compound & symmetry & system & theory & onset of strong absorption (10 per μm) [eV] & reflectance at 589 nm [%] & refractive index at 589 nm & extinction coefficient at 589 nm & refractive index at 193 nm & extinction coefficient at 193 nm & measured \\
\hline
Ac2HfN2Te2 & I4/mmm & - & HSE06 & 2.619 & 28.44 & 3.276 & 0.169 & 2.376 & 2.234 & - \\
Tl₂LiAlH₆ & Fm3̄m & - & LAK & 3.819 & 18.84 & 2.534 & 0.000 & 1.297 & 2.574 & - \\
KNbO3 & Pm-3m & +3% uniaxial strain along [001], other dimensions held & rSCAN & 2.720 & 20.91 & 2.685 & 0.000 & 1.474 & 0.602 & unstrained KNbO3 (amorphous): refractive index 2.119 (barrier layer amorphised by He ion implantation, waveguide mode profiling) \\
TlAlPo₂ & I4/mcm & - & r2SCAN & 1.769 & 39.48 & 4.192 & 0.868 & 1.236 & 2.284 & - \\
M'-LuTaO4 & P2/c & - & HSE06 & 6.207 & 12.38 & 2.086 & 0.000 & 3.010 & 0.368 & - \\
BaSc₄O₇ & Pmn2₁ & on the lattice of BaGa4O7 & r2SCAN & 5.213 & 11.60 & 2.033 & 0.000 & 2.824 & 0.848 & - \\
Sc₂MnTeO₈ & Cmmm & spins alternating (110) planes & PBEsol & 2.488 & 23.65 & 2.839 & 0.369 & 1.823 & 1.353 & - \\
MgZnIn₄O₈ & Amm2 & - & r2SCAN & 3.377 & 14.59 & 2.234 & 0.060 & 2.275 & 0.775 & - \\
4H-tin disulfide & - & at 4 GPa & rev-vdW-DF2 & 1.975 & 37.78 & 4.057 & 0.715 & 1.933 & 2.674 & SnS2 (P-3m1) at ambient pressure: refractive index 2.85 (at 589 nm, middle principal value) \\
Ca₄Zr₃O₁₀ & I4/mmm & on the lattice of Sr4Zr3O10 & HSE06 & 5.695 & 10.58 & 1.964 & 0.000 & 2.765 & 0.558 & - \\
PSeCl & P21/m & - & HSEsol & 2.220 & 35.46 & 3.904 & 0.383 & 1.083 & 2.205 & - \\
CuGaO2 & Pna21 & -2.4% uniaxial strain along [001], other dimensions held & PBEsol & 1.850 & 19.63 & 2.398 & 0.623 & 1.883 & 0.834 & - \\
molybdenum trioxide-II & - & +3% shear strain between [100] and [010] & rev-vdW-DF2 & 2.898 & 23.42 & 2.875 & 0.000 & 1.834 & 0.955 & unstrained MoO3 (Pnma): refractive index 2.3 \\
VInF₃ & Pm3̄m & - & PBEsol & 2.577 & 15.71 & 2.302 & 0.146 & 1.986 & 0.828 & - \\
roquesite (copper indium sulfide) & - & - & HSE06 & 1.441 & 26.74 & 3.031 & 0.548 & 2.593 & 1.834 & refractive index 2.6 (chalcopyrite) \\
NaCuSe & Cmme & -2% biaxial strain in the (001) plane & PBEsol & 2.881 & 20.94 & 2.687 & 0.029 & 1.490 & 1.414 & - \\